optB88-vdW//rev-vdW-DF2 run on the reaction BH3* + F* → BH2* + HF* on Mo(110) precovered with 10.7 F per nm², 1.12 nm² cell (remark: the same calculation in rev-vdW-DF2 missed its lab check on clean surfaces' barriers; the layer rearranges into a higher form than its reference, and a lower one may exist; an adsorbed state may be short-lived; the layer has a lower arrangement that the search missed) finished: reverse activation energy relative to the separately adsorbed products = 0.89 eV